Computed values

PET-OMat-S (machine-learned potential) run on MnAs(100) in No. 62, slab thickness = 8.1 Å finished: surface formation energy = 1.59 J/m^2